RPBE on r2SCAN geometries run on TiSi2 (Cmcm), Y on Ti's site, rich limits set by the pure elements or spontaneous vacancies, ignoring other compounds (remark: not checked against measurements) finished: heat of solution of bulk yttrium at the Ti-rich limit = 0.88 eV, heat of solution of bulk yttrium at the Si-rich limit = -0.49 eV
PBEsol on r2SCAN geometries run on Ta4N3 (I4/mmm), interstitial Mg, vacancy-ordered rock-salt structure (remark: not checked against measurements) finished: solution energy of Mg relative to bulk Mg = 7.83 eV
RPBE on r2SCAN geometries run on HfC (Fm-3m), Si on Hf's site, rich limits set by the pure elements or spontaneous vacancies, ignoring other compounds (remark: not checked against measurements) finished: heat of solution of bulk silicon at the Hf-rich limit = 4.58 eV, heat of solution of bulk silicon at the C-rich limit = 3.46 eV
r2SCAN on r2SCAN+rVV10 geometries run on ZrSiO₄ in non-crystalline form, one triplet O2 molecule, at one cell's lowest site, centred 2.75 Å from the nearest atom of the undisturbed glass, closest contact O to O 2.85 Å (remark: not checked against measurements; a learned potential made the glass; the search can miss sites where the gas takes an electron or reacts) finished: dissolution energy (referenced to the free gas, negative if favorable) = -0.02 eV